DFT results

SnCd5S2Se4 (space group C2/m, monoclinic), on the lattice of SnGe5S2Se4 by DFT (LDA) => density of states within about 0.4 eV of the Fermi level 0.098 states/eV per atom
LaCoNiGa5 (space group C2/m, monoclinic) by HSE12 => density of states within about 0.4 eV of the Fermi level 0.266 states/eV per atom
W4BC (space group P2/c, monoclinic) by DFT-PBEsol => density of states within about 0.4 eV of the Fermi level 0.435 states/eV per atom
Ga8N4P2SbAs (space group Cm) by DFT-PBEsol => density of states within about 0.4 eV of the Fermi level 0.146 states/eV per atom
Au8Zn2Cd (space group C2/m, monoclinic) by r2SCAN+SOC => density of states within about 0.4 eV of the Fermi level 0.255 states/eV per atom
W5Si3 (space group I4/mcm, tetragonal) by DFT-HSE06 => density of states within about 0.4 eV of the Fermi level 0.436 states/eV per atom
Mn2Pt3Zn (space group P-3m1, trigonal), on the lattice of Mn2Co3Zn by BEEF-vdW => density of states within about 0.4 eV of the Fermi level 0.665 states/eV per atom, spin polarisation near the Fermi level -35.61 %, largest spin moment on one atom 3.409 μB
Co5AgAl6 (space group Cmmm, orthorhombic) by DFT-r2SCAN => density of states within about 0.4 eV of the Fermi level 0.343 states/eV per atom, spin polarisation near the Fermi level 24.16 %, largest spin moment on one atom 0.904 μB